Computed values

Na6 O1 S5 (P31m, trigonal), (0001)-plane biaxial strain: +3.6%, cell clamped out of plane | PET-OMAD-S (machine-learned potential) | elastic strain energy: 10.54 meV per atom | mean biaxial stress (tension positive): 2.038 GPa